Re3S4TaTe4 in R3m, rhombohedral, vanadium substituting for Ta, 1 in 4 by r²SCAN => near-Fermi-level density of states (DOS, window half-width ≈ 0.4 eV) 0.395 states/eV per atom
fluorite-type PtSn2 in Fm-3m, cubic by LDA => near-Fermi-level density of states (DOS, window half-width ≈ 0.4 eV) 0.359 states/eV per atom
CoK2O7V2 in P-421m, tetragonal, point defect F_O (next to 2 V), 1 in 14 by r2SCAN+rVV10 => total spin magnetic moment of the cell 7 μ_B, max. atomic spin moment m_s 2.492 μ_B
lead orthogermanate in Fddd, orthorhombic by BEEF-vdW => hole effective mass m_h* harmonically averaged over directions 1.031 mₑ
UIrGa5 in P4/mmm, neutral Ir vacancy, 28-atom cell by GGA-PBEsol (remark: doubtful) => average outward relaxation of the first-neighbor shell around the defect -0.123 angstrom, largest displacement of a host atom 0.123 angstrom
N6NbTi3Zr2 in Pmm2, orthorhombic, point defect Ti_Zr^{×} (site 2 of 2), 48-atom cell by HISS => near-Fermi-level density of states (DOS, window half-width ≈ 0.4 eV) 0.320 states/eV per atom
(001) Co2Ni2Pt surface in C2/m, monoclinic, 8.1 Å film by r²SCAN => near-Fermi-level density of states (DOS, window half-width ≈ 0.2 eV) 0.950 states/eV per atom, near-E_F spin polarization -70.23 %, max. atomic spin moment m_s 2.126 μ_B
Hf3NbCN2 in I4mm by GGA-PBEsol => near-Fermi-level density of states (DOS, window half-width ≈ 0.2 eV) 0.365 states/eV per atom, VRH shear modulus G 123.9 GPa, Young's modulus (Voigt–Reuss–Hill average) 316.6 GPa, elastic stiffness constant C11 428.7 GPa, elastic stiffness constant C12 172.7 GPa, elastic stiffness constant C13 128.1 GPa
A15 triniobium aluminide, point defect Pt_Al, 12.5% Pt by r²SCAN => near-Fermi-level density of states (DOS, window half-width ≈ 0.4 eV) 1.096 states/eV per atom
Zr5C4 in R-3m, (10-11) surface, 11.5 Å film by PET-OMAD-S (machine-learned potential) => surface energy per unit area 3.02 J m-2
Ga8P5As3 in P1, Ge substituting for As (site 3 of 3), 1 in 6 by r²SCAN => a 3.884 angstrom, unit-cell edge length b 8.788 angstrom, cell parameter along the c axis 10.36 angstrom, average distance from the impurity site to the 4 nearest atoms 2.423 angstrom, ΔV_atom/V_atom 0.057 %
Hf7Nb13MoW7C21 in R3 by r²SCAN => a 8.304 angstrom, cell parameter along the c axis 30.54 angstrom
AlPd6Ta in P4/mmm, tetragonal, point defect Ag_Pd (next to 4 Al and 8 Pd), 1 in 24 by r²SCAN => near-Fermi-level density of states (DOS, window half-width ≈ 0.4 eV) 0.336 states/eV per atom
AlGa2Hf3NiRh2 in Cm, monoclinic, point defect Vac_Hf^{×} (site 2 of 2), 27-atom cell, from the pure elements by GGA-PBEsol => E_form 3.54 eV
Cu2GaBS4 in Ama2 by GGA-PBEsol => atomic volume 16.0 Å3/atom
(110) Ca2Ga6Zn surface in C2/m, monoclinic, 10.1 Å film by WC (remark: doubtful: the cells may differ in a second way, such as a distortion that only some of them made, so their differences needn't come from the stated change) => WF 2.92 eV
(001) Mo6Nb2W surface in C2/m, monoclinic, 9.8 Å film by r²SCAN => average distance from each atom to its closest neighbor 2.591 angstrom, film thickness (nucleus to nucleus) 8.796 angstrom, closest atom–atom distance 2.496 angstrom
(001) InSe3Sn surface in P-1, triclinic, 14.4 Å film by GGA-PBEsol => surface energy per unit area 0.40 J m-2
AgAl7 in P4/mmm, tetragonal, point defect Vac_Ag^{×}, 32-atom cell, Al-rich by r2SCAN+D3(BJ)+SOC => E_form 0.89 eV
(001) Fe4P2Sc surface in P42/mnm, tetragonal, 3.5 Å film by PBEsol+DMFT => largest screened d-shell local moment in the paramagnetic phase 1.809 μ_B, largest unscreened (instantaneous) d-shell local moment 2.357 μ_B, m*/m_band 3.788
CuGa4La2Rh3 in P-4m2, tetragonal, point defect Sn_Ga (site 2 of 3), 1 in 16 by HSE => near-Fermi-level density of states (DOS, window half-width ≈ 0.4 eV) 0.552 states/eV per atom
AlTaW6 in P4/mmm, tetragonal, point defect Vac_Ta^{×}, 32-atom cell, from the pure elements by vdW-DF2 (remark: doubtful: it includes the strain energy of another functional's geometry) => E_form 2.20 eV
wurtzite boron phosphide, point defect Br_P, 6.25% Br by HSE (remark: doubtful: the cell's symmetry or starting geometry may have kept it from a lower structure) => calculated largest gap near E_F 0.983 eV, calculated occupied-unoccupied gap 0.188 eV [measured: undoped BP (zinc blende, F-43m): band gap 2.0 eV]
(10-10) AuPd2Pt surface in R-3m, rhombohedral, 8.0 Å film by r²SCAN => surface energy per unit area 1.59 J m-2
(0001) CrRh3 surface in P63/mmc, hexagonal, 4.2 Å film by GGA-PBEsol => surface energy per unit area 2.52 J m-2
(100) AlCuNi2 surface in I4/mmm, tetragonal, 5.6 Å film by GGA-PBEsol => near-Fermi-level density of states (DOS, window half-width ≈ 0.2 eV) 0.455 states/eV per atom
Mn5Si3-type Si3Y5 by HISS => near-Fermi-level density of states (DOS, window half-width ≈ 0.4 eV) 0.410 states/eV per atom
CdHg2Ti in P4/mmm, tetragonal, point defect Hg_Ti^{×}, 32-atom cell by PBEsol+DMFT => largest screened d-shell local moment in the paramagnetic phase 1.144 μ_B, largest unscreened (instantaneous) d-shell local moment 2.060 μ_B
NbO4V in Cmm2, orthorhombic by PBEsol+DMFT => largest screened d-shell local moment in the paramagnetic phase 1.919 μ_B, largest unscreened (instantaneous) d-shell local moment 2.162 μ_B
(110) CrRhTi2 surface in P4/mmm, tetragonal, 8.5 Å film by r2SCAN+rVV10 => magnetic moment 0.52 μB per atom
Ga3MgSn4Sr2 in C222, orthorhombic, point defect Vac_Ga^{×} (5-fold site), 30-atom cell by r²SCAN => average outward relaxation of the first-neighbor shell around the defect -0.217 angstrom, largest displacement of a host atom 0.310 angstrom
(10-10) In2MgP2 surface in P63/mmc, hexagonal, 10.2 Å film by HSE => WF 5.04 eV